Simulation summary

Calculations on Si: the Si(001) surface with 2 B, 1 Si and 3 H added, structure d45624 with DFT-r2SCAN yield an energy from the start of -0.82 eV.